Computed values

1. an isolated pair of neutral N and Au atoms, lowest electronic state found, head-on collision, by centre-of-mass energy: scalar-relativistic Hartree-Fock (remark: not checked against measurements) distance of closest approach (at 1 eV) 1.776 Å, distance of closest approach (at 3 eV) 1.578 Å, distance of closest approach (at 10 eV) 1.348 Å, distance of closest approach (at 30 eV) 1.127 Å, distance of closest approach (at 100 eV) 0.883 Å, distance of closest approach (at 300 eV) 0.679 Å
2. surface-fluorinated wurtzite ZnO(10-10), θ(F) = 11.9 nm⁻², ligand transfer F* + SOCl2 → Cl* + SOFCl, which hands Cl to a top Zn atom (originally bonded to 4 F and 1 O), 1.34 nm² cell: ωB97M-V//r²SCAN+rVV10 (remark: not checked against measurements; the surface is metastable, as it has a lower form) adsorption energy before reaction (negative if bound) -0.56 eV, reaction energy (from the separated reactants to the adsorbed products, before desorption) -0.47 eV, reaction energy (from the separated reactants to the separated products, in the surface's lowest form found) -0.73 eV
3. YScO3 with the perovskite structure, stress-free, space group Pnma, pseudocubic axes a ≤ b ≤ c: PBEsol lattice constant a 3.917 Å, lattice constant b 3.917 Å, lattice constant c 3.935 Å, volume per formula unit 60.29 Å³
4. hydroxylated (-111) face of monoclinic-phase HfO2 with singly coordinated OH at 2.3 nm⁻² and bridging OH at 2.3 nm⁻², band of the Hf-O stretch of OH bonded to two Hf (mixed with the skeletal bend at Hf bonded to three Br and three O; one mode per cell) at the reacting site after the step O-H* + HfBr4 → O-HfBr3* + HBr, 1.3 nm² cell: PBEsol (remark: not checked against measurements; the product may have lower forms; less sure, as it couples to atoms that were held) infrared intensity (per cell, field normal to the surface) 3.6 km/mol
5. bare (0001) face of ruthenium, (cyclopentadienyl)tris(dimethylamido)hafnium adsorbed on a full inhibitor layer of hexafluoroacetylacetone (enol) (bound by Hhfac → C5HO2F6* + ½ H2; 2.5 per nm²), 1.57 nm² cell: r²SCAN+rVV10 shortest distance from the molecule's H to an inhibitor's F 2.37 Å, height of the precursor's Hf above the undisturbed layer's top heavy atom 2.0 Å, net Bader charge of the adsorbed molecule 0.33 e
6. TiO2 in non-crystalline form, one H2 molecule, at one cell's bottleneck, in a ring of 5 Ti and 5 O atoms, centred 1.64 Å from the nearest atom of the undisturbed glass, closest contact H to O 1.85 Å: r²SCAN on r²SCAN+rVV10 geometries (remark: not checked against measurements; a learned potential made the glass; for the intact gas, which may also react with the glass; a lower path may be missing) barrier to permeation (highest point of the easiest path through the glass, relative to the free gas) 1.83 eV, barrier to diffusion (highest point of the easiest path through the glass, relative to the lowest site) 1.69 eV
7. In-Ga-Zn oxide (amorphous, 5:1:6 metal atomic ratio), Zn atom (neighbours O at 1.87, 1.91, 1.94 and 2.07 Å; H at 1.76 Å; nearest metal Zn at 2.79 Å; 1.76 Å from the defect) at interstitial H (charge 0; as H on metal; nearest metals Zn at 1.6 Å, Zn at 1.8 Å, Zn at 2.4 Å, Zn at 3.2 Å and Zn at 3.3 Å): HSE06 on r²SCAN geometries (remark: a learned potential made the glass; the structure isn't a minimum in HSE06; this form is never the stable one in HSE06) net s spin on the atom (in its PAW sphere) -0.017 electrons, net p spin on the atom (in its PAW sphere) -0.019 electrons, net d spin on the atom (in its PAW sphere) 0.137 electrons
8. scission of surface-bound SiH2SiH2 to 2 surface SiH2 on the silicon-terminated (112) facet of tetragonal WSi2: harmonic transition-state theory on rev-vdW-DF2 (remark: this method missed its lab check on barriers) log10 of the forward rate constant in s⁻¹ (200 °C) 4.2, log10 of the forward rate constant in s⁻¹ (300 °C) 5.7, log10 of the forward rate constant in s⁻¹ (400 °C) 6.8, log10 of the backward rate constant in s⁻¹ (300 °C, per site at unit coverages) 4.5
9. the gas-phase dissociative electron attachment e⁻ + SiF2(NHMe) → SiF2 + NHMe⁻: B2GP-PLYP-D3(BJ)//ωB97X-D3(BJ) (remark: not checked against measurements) thermochemical threshold energy at 0 K 1.97 eV
10. one Ir adatom on freestanding perfect 1H-MoS2 monolayer with the in-plane lattice expanded by 6% biaxially: rev-vdW-DF2 on r²SCAN+rVV10 geometries (remark: not checked against measurements; a trap on the path costs more to leave) barrier to pass through the sheet from where it lands 1.09 eV
11. NH3* + Cl* -> NH2* + HCl* step on the Al-terminated RuAl(100) slab: optB88-vdW//rev-vdW-DF2 (remark: the same calculation in rev-vdW-DF2 missed its lab check; a lower minimum lies just before the saddle) activation barrier from the separately adsorbed reactants 1.66 eV
12. 4H-CSi, (C_i + C_i) complex, 4H polytype, charge +1, spin 1/2, about Cs symmetry, nucleus: C with 4 Si at 1.80 to 1.90 Å, 2.8 Å from the atom with the most spin, mean of 2 alike: r²SCAN on HSE06 geometries (remark: in a test radical the isotropic part was over 25% off the all-electron value) isotropic ¹³C hyperfine coupling a 22.1 MHz, axial ¹³C hyperfine coupling b (A∥ = a + 2b) 7.28 MHz
13. amorphous InGaZnO4, O atom (bonded to 2 In, 1 Ga and 1 Zn; 2.94 Å from the defect) at an O vacancy holding one H (charge +1; as H on metal; the missing O was bonded to 1 In and 2 Ga; nearest metals Ga at 1.9 Å, Ga at 2.1 Å, In at 2.3 Å, Zn at 2.8 Å and Zn at 3.1 Å): LAK on r²SCAN geometries (remark: such values missed their lab check; a learned potential made the glass; includes a lasting rearrangement of the glass) quadrupole coupling C_Q of ¹⁷O -1.78 MHz
14. GaN, As_Ga defect, neutral, 1e20 defects/cm³, 300 K, relaxation-time approximation: r²SCAN + T-matrix and Boltzmann transport (remark: this method missed its lab check) phonon frequency (below which 50% of the heat is carried) 2.0 THz, phonon mean free path (below which 50% of the heat is carried) 830 nm
15. tetragonal CuZr2: r2SCAN (remark: the lattice has imaginary phonons at 295 K in one or more functionals) lattice constant a 3.219 Å, lattice constant c 11.192 Å [experimental value: a = 3.22, c = 11.183 Å (C11b)]
16. MoCl5 adsorbate on a clean NiAl(110) substrate, coverage 1.08 per nm², intact: r²SCAN+rVV10 (remark: this method missed its lab check) adsorption energy (negative if bound) -3.66 eV
17. Si, (F_i + F_i) complex, charge 0, atom: Si with 4 Si at 2.28 to 2.37 Å and 1 F at 2.55 Å, 2.5 Å from the defect: PBEsol ΔSCF on r²SCAN geometries (remark: such values missed their lab check; one k-point can split like atoms by about 0.3 eV; the frozen core may make Si's shifts 10 to 20% too large) core-level Si 2p binding-energy shift (relative to the perfect crystal) -0.29 eV
18. C in Fd-3m, (Ge_C + V_C) complex, in its lowest form at each charge: HSE06 relaxation volume (charge -1, Fermi level at the valence band top) 5.4 Å³, relaxation volume (charge -1, Fermi level at the conduction band bottom) 4.5 Å³, slope of the formation energy with tensile biaxial strain in the (001) plane (charge -1, Fermi level at the valence band top, minimum over orientations) -314 meV/%, slope of the formation energy with tensile biaxial strain in the (001) plane (charge -1, Fermi level at the valence band top, maximum over orientations) -259 meV/%, slope of the formation energy with tensile strain under uniaxial stress along [110] (charge -1, Fermi level at the valence band top, minimum over orientations) -328 meV/%, slope of the formation energy with tensile strain under uniaxial stress along [110] (charge -1, Fermi level at the valence band top, maximum over orientations) 18 meV/%
19. beta-N4Si3 in P6_3/m, (C_Si + P_Si) complex, in its lowest form at each charge: DD-r²SCAN (remark: not checked against measurements) relaxation volume (charge -1, Fermi level at the valence band top) -5.4 Å³, relaxation volume (charge -1, Fermi level at the conduction band bottom) -7.6 Å³, slope of the formation energy with tensile biaxial strain in the (001) plane (charge -1, Fermi level at the valence band top) 220 meV/%, slope of the formation energy with tensile strain under uniaxial stress along [100] (charge -1, Fermi level at the valence band top, minimum over orientations) 50 meV/%, slope of the formation energy with tensile strain under uniaxial stress along [100] (charge -1, Fermi level at the valence band top, maximum over orientations) 90 meV/%
20. gas-phase reaction In(iPr-amd) → In + iPr-amd, iPr-amd: N,N'-diisopropylacetamidinato: PBE0-D3(BJ) shortest In-N distance to the leaving ligand in the reactant 2.319 Å, longest In-N distance to the leaving ligand in the reactant 2.325 Å, total Wiberg-Mayer bond order to the leaving ligand 0.96, Bader charge on the leaving ligand in the reactant -0.65 e, electronic dissociation energy to unrelaxed fragments 357 kJ/mol
21. Al at the coincidence interface of Mo(110) with Ta-terminated WC-type TaN(0001), one solute atom per 1.05 nm², matched at 15:14 surface cells, rotated by 0.4°, TaN strained by 1.4% and -0.7%: r2SCAN (remark: not checked against measurements; an idealized interface, with no sites tried inside the TaN; the host has moments that may be an artifact) free-surface segregation energy from a substitutional site in bulk Mo (negative if bound) (solute on the TaN fracture surface) 0.14 eV
22. gas-phase reaction Y(NEt2)3 → YH(NEt2)2 + EtN=CHMe: ωB97M-V//PBE0-D3(BJ) (remark: not checked against measurements) reaction enthalpy at 298 K 181.4 kJ/mol, Gibbs energy of reaction at 298 K and 1 bar 119 kJ/mol, Gibbs energy of reaction at 500 K and 1 bar 73 kJ/mol, Gibbs energy of reaction at 700 K and 1 bar 27 kJ/mol
23. HfO2 + 6.25 at.% Ce (cation basis), orthorhombic Pbca, antipolar, clamped to the polar phase's (111) plane at +3% biaxial strain, in its own lowest orientation, one quasi-random Hf30Ce2O64 cell: HSE06 on r²SCAN+rVV10 geometries (remark: not checked against measurements) computed band gap (counting any defect levels) 3.83 eV
24. α-cristobalite SiO2(101) with 4.9 single silanols per nm², reaction O-SiMe3* + MgCp2 → O-Mg(C5H5)* + Si(C5H5)Me3 (inhibitor's displacement; following O-H* + SiMe3(NMe2) → O-SiMe3* + HNMe2; the grafted Si is bonded to one O of the surface), 1.63 nm² cell: HSE06-D3(BJ)//r²SCAN+rVV10 (remark: not checked against measurements) activation barrier (from the adsorbed state) 2.46 eV, transition-state energy (relative to the separated reactants) 1.55 eV, reverse barrier (from the adsorbed products) 1.88 eV, overall barrier (largest rise from any state to a later one, desorption included) 2.46 eV